Calculated properties

[GGA-PBEsol] Ca3 S8 Sn1 Sr3 (No. 166), +3% uniaxial strain along [11-20], other dimensions held: energy relative to the unstrained cell = 5.966 meV/atom, uniaxial stress, positive in tension = 2.425 GPa
[LDA] Ag1 Sc1 Se3 Zn1 (No. 8) (remark: doubtful): hole mass (harmonic mean over directions) = 0.825 m_e
[GGA-PBEsol] Ga1 S3 Sb3 Se3 (No. 146) (remark: doubtful: the cell is unstable against strain in DFT): elastic constant C11 = 49.74 GPa, elastic constant C12 = 39.74 GPa, elastic constant C13 = 19.10 GPa, elastic constant C33 = 29.10 GPa, elastic constant C44 = 2.28 GPa
[TM] Ru2 Si1 (No. 225): formation energy = -0.10 eV/atom
[HSE06+BSE] Al1 Ga1 P2 (No. 160), at 6 GPa: refractive index at 589 nm with excitons = 3.292
[rev-vdW-DF2] Ba3 Hf2 S8 Sr1 (No. 5) (remark: doubtful): hole mass (harmonic mean over directions) = 2.162 m_e
[GGA-PBEsol] Pt5SnSb (P4/mmm): density of states within about 0.2 eV of the Fermi level = 0.434 states/eV per atom
[r²SCAN] Al4NAs2Sb (I-4), on the lattice of Ga4NAs2Sb: lowest optical phonon at the zone centre (negative if imaginary) = 113.2 cm⁻¹